DFT results

AgMg in R-3m was studied in PBEsol, where its average DOS within approximately ±0.2 eV of the Fermi level equals 0.317 states/eV per atom, its direction-averaged ωp equals 8.260 eV, its unscreened plasma energy in the basal plane equals 8.020 eV, its ħω_p,c equals 8.721 eV, its mean ρ0 × λ over crystal directions equals 9.066 10⁻¹⁶ Ω m² and its basal-plane ρλ equals 9.152 10⁻¹⁶ Ω m².
A 2D form of CuSnO2 (uniaxially strained in-plane by +1.6%, normal to a shortest lattice vector) was studied in PBE (remark: doubtful), where its average DOS within approximately ±0.2 eV of the Fermi level equals 0.245 states/eV per atom.
Ru3Rh in Pmm2 was studied in revTPSS, where its average DOS within approximately ±0.2 eV of the Fermi level equals 0.896 states/eV per atom and its mean Fermi velocity ⟨vF⟩ equals 5.031 10⁵ m/s.
Within PBEsol+D3(BJ), BaZrTe6 in Amm2 is found to have an average DOS within approximately ±0.2 eV of the Fermi level of 0.393 states/eV per atom.
Ni3SnPbS2 in R-3m ((0001)-plane biaxial strain: +3%) was studied in PBE, where its average DOS within approximately ±0.2 eV of the Fermi level equals 0.499 states/eV per atom, its strain energy per atom equals 8.579 meV per atom and its mean in-plane stress (negative in compression) equals 2.532 GPa.
Within PBE, SnSi2CGe2 in Imm2 (+0.8% [010] uniaxial strain) is found to have an average DOS within approximately ±0.2 eV of the Fermi level of 0.014 states/eV per atom, a strain energy per atom of 0.632 meV per atom and an applied uniaxial stress (σ > 0 for tension) of 1.281 GPa.
ZrTi2N2O in I4mm (+1.5% biaxial strain in the (100) plane) was studied in RPBE, where its average DOS within approximately ±0.2 eV of the Fermi level equals 0.517 states/eV per atom, its strain energy per atom equals 5.203 meV per atom and its mean in-plane stress (negative in compression) equals 5.030 GPa.
Within PBEsol, lithium nickelate in P4/mmm ((110)-plane biaxial strain: -0.75%) is found to have an average DOS within approximately ±0.2 eV of the Fermi level of 0.685 states/eV per atom, a mean Fermi velocity ⟨vF⟩ of 3.549 10⁵ m/s, a largest atomic spin magnetic moment of 0.000 Bohr magnetons, a strain energy per atom of 1.295 meV per atom and a mean in-plane stress (negative in compression) of -3.223 GPa.